| crystal | symmetry | case | theory | remark | formation energy with Fermi level at valence band top (charge 0) [eV] |
|---|---|---|---|---|---|
| InAl$_{7}$N$_{8}$ (indium aluminum nitride) | Cm | Zn atom occupying an Al lattice site, ordered alloy, 4b site with 4 N nearest neighbors at an average distance of 1.90 Å, Δμ_Zn = -0.03 eV and Δμ_Al = -3.06 eV relative to the elemental phases | r2SCAN with HSE06 band edges + a polaron self-interaction correction | not checked against measurements | 1.52 |